| Compound | Symmetry | Method | Heat of formation [eV/atom] |
|---|---|---|---|
| K₂AuCuSe₂ | C2/m | DFT (r2SCAN) | -0.83 |
| ZrWAg | P4/nmm | DFT (PBEsol) | -0.03 |